Computed values

At the PET-MAD, on a structure that it relaxed and DFT didn't level, a (100) slab of Gd₂Ir₆B (gadolinium iridium boride) (Fm3̄m) shows a nitrogen adatom adsorption energy E_ad predicted by an ML potential on its own relaxed structure of -0.80 eV, an oxygen adatom adsorption energy E_ad predicted by an ML potential on its own relaxed structure of -1.16 eV and a nitrogen adsorption energy minus oxygen adsorption energy with structures relaxed and evaluated by a machine-learning potential of 0.36 eV. At the DFT code (PBEsol) level, ZrO2: monoclinic ZrO2 with 2 N and 3 H added, in charge state +1, structure ce037c shows a net change in energy since the start of -1.53 eV. At the band alignment in G0W0 (on r2SCAN's bands) level, a (100) slab of zinc thioindate (I4̄) shows an ionisation potential of the most stable crystal face from one-shot GW of 8.18 eV and a G0W0 electron affinity of 5.16 eV. At the r2SCAN+rVV10 level, TlBiO₈N₂ (P1̄) shows a mass density of 6.44 g cm⁻³, an E_compound − E_competing phases of 23 meV/atom and a cohesive energy of 3.76 eV per atom. At the r2SCAN, with faces that a learned potential relaxed and DFT didn't level, CsFeF4 (P4/mmm) shows an E_form of a 5 nm particle from MLFF-relaxed slabs not re-relaxed in DFT of -2.776 eV per atom. According to HSE06, beryllium telluride (P4₂/mnm) has a calculated minimum direct energy gap of 2.93 eV and a mass density of 4.83 g cm⁻³. As measured, BeTe (F-43m) has a smallest direct gap of 4.1 eV (298 K) and a density of 5.09 g/cm³. At the VASP (PBE+U) level, Mg paired with O in AlN shows a defect level position above E_v of 0.1350 eV, a log10(h⁺ capture coeff.) of -8.14 cm³/s and an emission energy of 4.90 eV. According to r2SCAN+rVV10, Hf2Bi (C2/m) has a formation enthalpy of -0.2 eV per atom.